Bi2BeTa2O9 in Cc
functional: HSE06
theoretical E_g^dir: 4.18 eV
theoretical band gap with SOC: 3.84 eV